fluorinated monoclinic HfO$_2$(001) with 7.6 × 10¹⁴ bridging F atoms/cm², F atom (bonded to Cl, and to Hf of the surface) of intact adsorbed ClF3, adsorption density 0.95 nm⁻² / r2SCAN ΔSCF on r2SCAN+rVV10 geometries (remark: its lab check passed, but had no case like this; one of several forms of this termination; the surface is metastable, as it has a lower form; at best metastable, as a reacted form is lower; less sure, as electrons probably drifted into a level that the hole pulls down) / F 1s binding energy (referenced to the vacuum level of the adsorbate-free surface, calibrated to one measured line): 691.61 eV